Simulation summary

## elemental tantalum (Ta) (No. 229), S interstitial (Sᵢ), most favorable position, S 6-fold coordinated by Ta
r2SCAN meta-GGA results
nearest S–Ta separation: 2.24 angstrom
distance between the S atom and the closest Ta site of the perfect lattice: 1.65 angstrom